DFT results

At the HISS+SOC level, the orthorhombic ordered Cd0.2Zn0.8S0.6Te0.4 (010) surface in Imm2, #44 (8.1 Å slab) shows an ionization potential of 5.55 eV.